{"compound": "tetragonal Co1 Cs5 O2 S1", "space_group": "No. 123", "method": "DFT-PBEsol", "c33 [GPa]": 47.91, "c44 [GPa]": 5.62, "Poisson's ratio (Hill)": 0.338, "polycrystalline longitudinal elastic wave velocity vl [km/s]": 2.780, "shear sound speed (polycrystalline) [km/s]": 1.375, "Debye temperature derived from elastic moduli [K]": 141.6}
{"compound": "hexagonal Ru1 Se1 Te1 Ti6", "space_group": "No. 189", "method": "DFT (r2SCAN)", "formation enthalpy [eV/atom]": -0.60}
{"compound": "orthorhombic Ba1 O7 Si2 Zn2", "space_group": "No. 63", "system": "[100]–[001] shear strain: +4.5%", "method": "DFT (r2SCAN)", "effective mass of electrons [m_e]": 0.42}
{"compound": "monoclinic CH7N7O4", "space_group": "No. 7", "system": "P = 2 GPa", "method": "DD-r²SCANH", "theoretical VBM–CBM gap [eV]": 5.30}
{"compound": "cubic Bi1 O3 Ti1", "space_group": "No. 221", "method": "PET-OMat-S (machine-learned potential)", "remark": "without LO-TO splitting", "top zone-centre optical mode [cm^-1]": 486}
{"compound": "tetragonal Hf3 O12 Ru1 Sr4", "space_group": "No. 123", "method": "SevenNet-0 (machine-learned potential)", "incompressibility [GPa]": 162}
{"compound": "Al4B3As7", "space_group": "Imm2", "method": "SCAN", "remark": "doubtful: it includes the strain energy of another functional's geometry", "formation enthalpy [eV/atom]": -0.21}
{"compound": "tetragonal Gd1 Ni1 Si1", "space_group": "No. 109", "method": "DFT-PBEsol", "N(E) within ~0.2 eV of EF [states/eV per atom]": 0.740, "spin polarisation of the electronic states near the Fermi level [%]": 8.07, "largest local magnetic moment (spin contribution) [μB]": 6.971}
{"compound": "MgMnAu2", "space_group": "Fm-3m", "method": "r²SCAN+SOC", "N(E) within ~0.2 eV of EF [states/eV per atom]": 0.354, "largest local magnetic moment (spin contribution) [μB]": 4.146, "highest atom-resolved orbital moment mL in absolute value [μB]": 0.024}
{"compound": "YHfGe", "space_group": "P4/nmm", "system": "on the lattice of YTiGe", "method": "r²SCAN+SOC", "theoretical VBM–CBM gap [eV]": 0.00}
{"compound": "orthorhombic Sc4 Se3 Sn1", "space_group": "No. 65", "system": "at the lattice parameters of Sc4GeSe3", "method": "hybrid DFT (HSE06)", "theoretical VBM–CBM gap [eV]": 0.00}
{"compound": "trigonal Al3 Ga5 S1 Se7", "space_group": "No. 156", "system": "P = 1.5 GPa", "method": "rev-vdW-DF2", "harmonic average of the effective mass of holes over crystal directions [m_e]": 0.298}
{"compound": "tetragonal Cu2 Fe1 Ni9", "space_group": "No. 123", "system": "under uniaxial strain of +2.4% in the [001] direction", "method": "WC", "magnetization M [Bohr magnetons per atom]": 0.61}
{"compound": "Nb3Ru4In", "space_group": "R-3m", "system": "-0.75% biaxial strain in the (0001) plane", "method": "MACE-MPA-0 (machine-learned potential)", "V/N [Å³ per atom]": 16.1}
{"compound": "PdPt4", "space_group": "C2/m", "system": "at 12 GPa", "method": "hybrid DFT (HSE06)", "theoretical VBM–CBM gap [eV]": 0.00}
{"compound": "tetragonal In4 Sc1 Ta2", "space_group": "No. 139", "method": "PET-MAD-S 1.6 (machine-learned potential)", "formation enthalpy [eV/atom]": -0.11}